DFT results

| crystal | space group | functional | remark | result |
|---|---|---|---|---|
| ordered Cs₀.₅K₀.₅Br₀.₅I₀.₅ | R3m, no. 160 | PBEsol+D3 | - | hole mass (harmonic mean over directions) 1.302 m_e; shear modulus (Hill average) 7.46 GPa; Young's modulus (Hill average) 19.37 GPa; elastic constant C11 25.03 GPa; elastic constant C12 9.12 GPa |
| Zn2BrCl3 | Fmm2 | HSE06+D3(BJ) | doubtful | hole mass (harmonic mean over directions) 2.241 m_e |